Simulation summary

DFT-r2SCAN predicts that C15 Al2Sc (Fd-3m, no. 227) (remark: not checked against measurements) has a share of the Fermi surface area (open sheets) of 86 % and a share of the Fermi surface area (closed hole pockets) of 15 %.
DFT-r2SCAN predicts that B2 Ir3 Lu1 (P6/mmm, no. 191) (remark: not checked against measurements; the lattice has imaginary phonons at 295 K in one or more functionals) has a share of the Fermi surface area (open sheets) of 25 %, a share of the Fermi surface area (closed electron pockets) of 24 % and a share of the Fermi surface area (closed hole pockets) of 50 %.
DFT-r2SCAN predicts that Li2Pt (P6/mmm) (remark: not checked against measurements; the lattice has imaginary phonons at 295 K in one or more functionals) has a share of the Fermi surface area (open sheets) of 95 % and a share of the Fermi surface area (closed electron pockets) of 5 %.
DFT-r2SCAN predicts that Bi1 Pd1 (P63/mmc, no. 194) (remark: not checked against measurements) has a share of the Fermi surface area (open sheets) of 63 %, a share of the Fermi surface area (closed electron pockets) of 28 % and a share of the Fermi surface area (closed hole pockets) of 9 %.
DFT-r2SCAN predicts that Be2 Cu1 (Fd-3m, no. 227) (remark: not checked against measurements) has a share of the Fermi surface area (closed hole pockets) of 50 % and a share of the Fermi surface area (closed electron pockets) of 51 %.